Computed values

Compound; Symmetry; System; Functional; Remark; log10 of the vacancy-to-host-atom ratio at which half of the hydrogen is trapped at 100 °C; log10 of the vacancy-to-host-atom ratio at which half of the hydrogen is trapped at 400 °C; log10 of the vacancy-to-host-atom ratio at which half of the hydrogen is trapped at 800 °C
W2C; P-31m; H trapped at a vacancy of W; RPBE on rescaled r2SCAN geometries; not checked against measurements; -8.3; -4.5; -2.7
OsAl; Pm-3m; H trapped at a vacancy of Al; r2SCAN+rVV10 on rescaled r2SCAN geometries; "not checked against measurements; the lone vacancy reconstructs, with one Os atom moved from its own site to a site of Al"; -12.4; -6.8; -4.3
tungsten monocarbide; P-6m2, hexagonal; bound H–vacancy pair, with the vacancy on the W site,; r2SCAN+rVV10 on rescaled r2SCAN geometries; not checked against measurements; -13.6; -8.0; -5.4
columbium; Im-3m, cubic; H–vacancy complex; PBEsol on rescaled r2SCAN geometries; not checked against measurements; -6.2; -3.6; -2.5
wolfram; Pm-3n, cubic; H–vacancy complex, lowest-energy W site; r2SCAN+rVV10 on rescaled r2SCAN geometries; not checked against measurements; -13.7; -7.6; -4.8
copper; Fm-3m, cubic; H–vacancy complex; r2SCAN+rVV10 on rescaled r2SCAN geometries; not checked against measurements; -4.9; -3.1; -2.2
vanadium metal; Im-3m, cubic; H–vacancy complex; PBEsol on rescaled r2SCAN geometries; "not checked against measurements; run without spin, though r2SCAN would give the crystal moments"; -6.1; -3.5; -2.3
AlTi2N; P6_3/mmc, hexagonal; bound H–vacancy pair, with the vacancy on the Al site,; r²SCAN; not checked against measurements; -16.7; -9.3; -5.9